r²SCAN run on IrO2 (P-3m1, trigonal), without spin polarization finished: calculated band-gap energy = 0.00 eV; vs measured: IrO2 (rutile, P42/mnm): band gap = 0 eV (metallic, no gap)
HSE run on CaMg2N2 (P-3m1, trigonal) finished: formation enthalpy = -0.82 eV per atom
DD-RSH-CAM with spin-orbit coupling run on Na5BrCl4 (R-3m, rhombohedral) finished: calculated band-gap energy = 7.56 eV
full matrix elements in PBEsol, on HSE06's bands run on BeO (Pbam, orthorhombic), carriers: holes finished: μ_h from full matrix elements = 120 cm² V⁻¹ s⁻¹
PBEsol, Reuss's bound at 300 K run on Pd5Ga3 (Pbam, orthorhombic) finished: Reuss-averaged bulk modulus at 300 K (PBEsol) = 161.8 GPa
HSE run on Na2(H2O2)2(O2) (C2/m) finished: formation enthalpy = -0.73 eV per atom
r²SCAN run on CaCu (Cmcm, orthorhombic) finished: lowest principal resistivity ρ_min at 300 K (phonon scattering only) = 5.83 μΩ-cm, electrical resistivity anisotropy ratio (max/min) = 2.75, phonon contribution to the resistivity at 77 K (Ziman formula, r2SCAN meta-GGA) = 1.71 μΩ-cm, temperature coefficient of the phonon-limited resistivity at 300 K in r2SCAN = 0.35 % per K, Drude relaxation time at 300 K (r2SCAN) = 20.9 fs, ħω_p (r²SCAN) = 4.99 eV
a constant relaxation time in r²SCAN with spin-orbit coupling run on UOBr4 (I4/m), temperature: 600, doping: 20 finished: CRTA Seebeck coefficient α at an n-type carrier density of 10²⁰ cm⁻³ and 600 K = -394 μV K⁻¹, S (p-type, 10²⁰ cm⁻³, 600 K, constant τ) = 383 μV K⁻¹
r²SCAN+rVV10 run on Cs4TeS5 (P1, triclinic) finished: formation enthalpy = -1.03 eV per atom
GGA-PBEsol run on BaNH (I4mm, tetragonal) finished: formation enthalpy = -0.68 eV per atom; vs measured: BaNH (Fm-3m): formation enthalpy = -53.8 kcal/mol, or -0.778 eV/atom (298 K)
r²SCAN run on Ac2O2Te (I4/mmm, tetragonal) finished: electron density-of-states effective mass = 0.48 m₀, electron effective mass in the lightest direction = 0.34 m₀, heaviest principal electron mass = 1.16 m₀, interband spacing to the next-higher band at the electron band edge = 0.44 eV, DOS effective mass m_d* for holes = 4.13 m₀, m_h* along the lightest direction = 0.45 m₀
HSE run on B2SeS (R3m, rhombohedral) finished: calculated band-gap energy = 2.79 eV
r²SCAN+rVV10 run on TlBi(IO3)4 (P21212) finished: total magnetic moment per atom = 0.00 μ_B/atom
HSE run on Tl2CdO2 (P-3m1) finished: formation enthalpy = -0.69 eV per atom
r²SCAN+rVV10 run on Cs2ZnTiSe4 (I-4, tetragonal) finished: crystallographic density D_x = 4.38 g/cm^3, energy relative to the most stable decomposition products = 98 meV/atom, E_coh = 3.64 eV per atom
r²SCAN run on CuBSeS (I2_12_12_1, orthorhombic) finished: mean atomic volume = 15.4 Å³/atom
r²SCAN run on Ru2Be3 (P4/mbm, tetragonal) finished: mean atomic volume = 9.9 Å³/atom
HSE run on Sr2FeH5F (I4mm) finished: calculated band-gap energy = 4.02 eV
r²SCAN+rVV10 run on RbMg4PbBi2 (P4/mmm) finished: formation enthalpy = -0.36 eV per atom
r²SCAN run on cubic Laves phase LuFe2 finished: mean atomic volume = 15.6 Å³/atom
r²SCAN+rVV10 run on Cs3ScI6 (Fm-3m, cubic) finished: formation enthalpy = -1.59 eV per atom
r²SCAN+rVV10 run on Na2Tl2SiSe4 (P2_12_12, orthorhombic) finished: mean atomic volume = 28.6 Å³/atom
r²SCAN run on Cs2TlScCl6 (Fm-3m, cubic) finished: formation enthalpy = -2.19 eV per atom
r²SCAN run on BaPr2ZnS5 (I4/mcm, tetragonal) (remark: 4f moments left out) finished: total magnetic moment per atom = 0.00 μ_B/atom